Crystal, System, Theory, Remark, ¹⁷O quadrupole coupling constant (C_Q) [MHz]
glassy InGaZnO4, "O atom (bonded to 4 In at 2.09 to 2.32 Å), defect-free quenched configuration #8", HSE06 on r2SCAN geometries, such values missed their lab check; a learned potential made the glass, -2.07